Calculated properties

crystal  symmetry  theory  result  observed
Rh2MgY6  Immm  r2SCAN  Y 4d projected DOS at the Fermi level (states/eV per Y atom) 1.11; Rh 4d projected DOS at the Fermi level (states/eV per Rh atom) 0.25  -
Mg5CaS6  C2/m  r2SCAN  shear modulus G 52.0 GPa; Young's modulus (Y) 127 GPa; Poisson's ratio 0.22; ρ 2.64 g/cm^3; bulk modulus B 75.4 GPa; universal elastic anisotropy index 0.00  -
GaInPbF6  P312  r2SCAN  In 5p orbital occupancy per atom 0.4; occupied In 5p band center relative to the valence band maximum -3.97 eV; Ga 4s orbital occupancy per atom 0.4; occupied Ga 4s band center relative to the valence band maximum -6.97 eV; Ga 4p orbital occupancy per atom 0.6; occupied Ga 4p band center relative to the valence band maximum -5.12 eV  -
GaCoZr  P-62m  r2SCAN  computed bandgap 0.00 eV  -
NiMg4O5  C2/m  HSE06  computed E_g^dir 5.72 eV  -
Mg2GeSe4  I-42m  r2SCAN  r2SCAN E_g w/o SOC 2.09 eV  Mg2GeSe4 (orthorhombic, Pnma): band gap 2.02 eV (single crystal)
Cu2Mg Laves phase  -  r2SCAN  imaginary part of the dielectric constant due to interband transitions at 3 eV 6.0; imaginary part of the dielectric constant due to interband transitions at 5 eV 4.5  -
GaPO2S2  P1  r2SCAN shifted to the HSE06 gap  long-wavelength index of refraction 1.94; high-frequency dielectric constant ε_∞ 3.77; index of refraction at 589 nm 1.99; birefringence Δn at long wavelengths 0.287; birefringence value (Δn) at λ = 589 nm 0.324; Abbe number (ν_d) 27  -
Nb10Si6C  P-31m  r2SCAN  elastic modulus c11 405 GPa; elastic modulus c12 138 GPa; elastic modulus c13 113 GPa; elastic modulus c33 375 GPa; elastic modulus c44 117 GPa; elastic modulus c15 12.3 GPa  -
VIr2Zn2  Cmmm  r2SCAN  ΔH_f -0.36 eV per atom  -
Au3Co2Hf3  P-62m  r2SCAN  elastic modulus c11 274 GPa; elastic modulus c12 112 GPa; elastic modulus c13 112 GPa; elastic modulus c33 234 GPa; elastic modulus c44 68.4 GPa  -
Ca2CeZrN4  P2/m  HSE06  computed bandgap 1.74 eV  -
In2Li2GeSe6  Cc  r2SCAN+rVV10  bulk-to-shear modulus ratio 1.71; longitudinal sound velocity 3.23 km s⁻¹; shear wave velocity 1.85 km s⁻¹; average acoustic velocity 2.06 km s⁻¹; characteristic Debye temperature Θ 207 K; glass limit of κ_lat 0.44 W/mK  -
Sn4RhFe  I422  r2SCAN  principal component of the electric field gradient at the iron site 1.51 ×10²¹ V/m²; EFG asymmetry parameter η at the Fe site 0.48; principal component of the electric field gradient at the rhodium site -4.31 ×10²¹ V/m²; EFG asymmetry parameter η at the Rh site 0.47; principal component of the electric field gradient at the tin site -10.8 ×10²¹ V/m²; EFG asymmetry parameter η at the Sn site 0.55  -
AgAuSb4  P2/m  r2SCAN+rVV10  reflectance (λ = 450 nm) 84 %; reflectance (λ = 550 nm) 82 %; reflectance (λ = 633 nm) 81 %; reflectance (λ = 650 nm) 81 %  -
Sn2Hf6Si  P-62m  r2SCAN  ΔH_f -0.55 eV per atom  -
BaRuTeO6  P312  r2SCAN  Ru quadrupolar coupling magnitude 206 MHz; Ru NQR frequency ν_NQR (highest line) 61.8 MHz; principal component of the electric field gradient at the tellurium site 5.06 ×10²¹ V/m²; EFG asymmetry parameter η at the Te site 0.00; principal component of the electric field gradient at the oxygen site 8.93 ×10²¹ V/m²; EFG asymmetry parameter η at the O site 0.86  -
VMgTeO6  P-31c  r2SCAN  depth of the opposite-spin VBM below the overall VBM 1.51 eV; E_CBM(opposite spin) − E_CBM 0.41 eV  -
C13H11NS2  P-1  r2SCAN+rVV10 shifted to the HSE06 gap  long-wavelength index of refraction 1.95; high-frequency dielectric constant ε_∞ 3.80; index of refraction at 589 nm 2.05; birefringence Δn at long wavelengths 0.529; birefringence value (Δn) at λ = 589 nm 0.668; Abbe number (ν_d) 9.8  -
SnZn2Cu6  C2/m  r2SCAN  average net Bader charge per Cu atom -0.08 e; average net Bader charge per Zn atom 0.21 e; average net Bader charge per Sn atom 0.07 e  -
Ti4La2LiNaO12  P1  r2SCAN  hull distance 31 meV per atom; E_coh 6.49 eV per atom; ρ 4.96 g/cm^3  -
Sc2Si  P4/nmm  r2SCAN  average Bader volume per Sc atom 13.0 Å^3; average Bader volume per Si atom 33.0 Å^3  -
Ag2CuPd  F-43m  r2SCAN  computed bandgap 0.00 eV  -
Cs2MgI3Br  Immm  HSE06  computed E_g^dir 4.08 eV; computed SOC-corrected band gap 3.74 eV; computed smallest same-k valence-to-conduction gap with SOC 3.74 eV  -
Ga2CoSc3  Pnma  r2SCAN  DOS at the Fermi level 0.50 per eV per atom  -
Li2Ni3Ge2  R-3m  HSE06  computed bandgap 0.00 eV  -
Ac2GeAt2  R-3m  r2SCAN shifted to the HSE06 gap + spin-orbit coupling  computed onset–gap separation (E_onset − E_gap) 0.00 eV; energy at which direct absorption first reaches 10 per micrometre 0.88 eV; optical absorption coefficient for vertical transitions at a wavelength of 589 nm 18 per μm; ideal PCE at 0.5 μm absorber thickness (direct transitions only) 24.3 %  -
Cs2NaVSe4  P21/m  HSE06  computed bandgap 2.11 eV  -
Ni8Al2Sb  C2/m  r2SCAN  reflectance (λ = 450 nm) 47 %; reflectance (λ = 550 nm) 57 %; reflectance (λ = 633 nm) 61 %; reflectance (λ = 650 nm) 61 %  -
Pt8Ge  I4/mmm  r2SCAN  Pt 5d projected DOS at the Fermi level (states/eV per Pt atom) 1.14; Ge 4s projected DOS at the Fermi level (states/eV per Ge atom) 0.25; Ge 4p projected DOS at the Fermi level (states/eV per Ge atom) 0.12  -
Ir3Ni  R-3m  r2SCAN  shortest Ni–Ir bond length 2.58 Å; d_NN(Ir–Ir) 2.69 Å  -
AlMnCs2S4  Fddd  r2SCAN+rVV10 shifted to the HSE06 gap  computed onset–gap separation (E_onset − E_gap) 0.04 eV; energy at which direct absorption first reaches 10 per micrometre 2.74 eV; ideal PCE at 0.5 μm absorber thickness (direct transitions only) 23.1 %  -